Computed values

* Ag3 La1 in Pmmn, orthorhombic: r²SCAN electrons per atom (filled shells, La 5d) 2.3, band centre from the Fermi level (filled shells, La 5d) -2.11 eV, electrons per atom (filled shells, La 4f) 0.1, band centre from the Fermi level (filled shells, La 4f) -2.50 eV, electrons per atom (filled shells, Ag 4d) 9.8, band centre from the Fermi level (filled shells, Ag 4d) -5.01 eV
* Pd4 Si1 Sn3 Sr2 in P-4m2, tetragonal: r²SCAN electrons per atom (filled shells, Pd 4d) 9.4, band centre from the Fermi level (filled shells, Pd 4d) -3.38 eV, electrons per atom (filled shells, Sn 5s) 1.5, band centre from the Fermi level (filled shells, Sn 5s) -7.56 eV, electrons per atom (filled shells, Sn 5p) 2.9, band centre from the Fermi level (filled shells, Sn 5p) -2.75 eV
* Sc4AgAuGa2 in R-3m: r²SCAN electrons per atom (filled shells, Ga 4s) 1.3, band centre from the Fermi level (filled shells, Ga 4s) -6.54 eV, electrons per atom (filled shells, Ga 4p) 2.9, band centre from the Fermi level (filled shells, Ga 4p) -2.25 eV
* Cu2 La2 Si3 in Cmcm, orthorhombic: r²SCAN electrons per atom (filled shells, Si 3p) 3.0, band centre from the Fermi level (filled shells, Si 3p) -2.98 eV
* ordered Cu3Ga0.25Al0.75 in P4/mmm, tetragonal: r²SCAN electrons per atom (filled shells, Al 3p) 2.7, band centre from the Fermi level (filled shells, Al 3p) -4.14 eV
* AgAsOS in P21: r²SCAN electrons per atom (filled shells, O 2p) 4.8, band centre from the valence band top (filled shells, O 2p) -4.48 eV, electrons per atom (filled shells, S 3p) 4.7, band centre from the valence band top (filled shells, S 3p) -2.94 eV
* Al3 Cu1 Hf3 Pd2 in P-62m, hexagonal: r²SCAN electrons per atom (filled shells, Hf 5d) 3.0, band centre from the Fermi level (filled shells, Hf 5d) -2.75 eV, electrons per atom (filled shells, Pd 4d) 9.1, band centre from the Fermi level (filled shells, Pd 4d) -4.41 eV, electrons per atom (filled shells, Cu 3d) 9.6, band centre from the Fermi level (filled shells, Cu 3d) -4.31 eV
* BaAl11 in I41/amd: r²SCAN electrons per atom (filled shells, Ba 5p) 5.9, band centre from the Fermi level (filled shells, Ba 5p) -13.64 eV, electrons per atom (filled shells, Al 3p) 2.1, band centre from the Fermi level (filled shells, Al 3p) -4.03 eV
* As3 Cu4 Yb2 in P-62m, hexagonal: r²SCAN electrons per atom (filled shells, Yb 5d) 2.1, electrons per atom (filled shells, Yb 4f) 13.7, band centre from the Fermi level (filled shells, Yb 4f) -0.31 eV, electrons per atom (filled shells, Cu 3d) 9.7, band centre from the Fermi level (filled shells, Cu 3d) -3.29 eV, electrons per atom (filled shells, As 4s) 1.5
* C16H10F4I2N6O2 in P-1, triclinic: r2SCAN+rVV10 electrons per atom (filled shells, C 2p) 2.4, band centre from the valence band top (filled shells, C 2p) -5.56 eV, electrons per atom (filled shells, H 1s) 0.6, band centre from the valence band top (filled shells, H 1s) -6.61 eV, electrons per atom (filled shells, O 2p) 4.7, band centre from the valence band top (filled shells, O 2p) -2.96 eV
* SrTeO3·H2O in P21/c, monoclinic: r2SCAN+rVV10 electrons per atom (filled shells, O 2p) 5.1, band centre from the valence band top (filled shells, O 2p) -2.19 eV
* Ga1 La4 Rh2 in Cc, monoclinic: r²SCAN electrons per atom (filled shells, Ga 4s) 1.2, band centre from the Fermi level (filled shells, Ga 4s) -6.06 eV, electrons per atom (filled shells, Ga 4p) 2.1, band centre from the Fermi level (filled shells, Ga 4p) -1.44 eV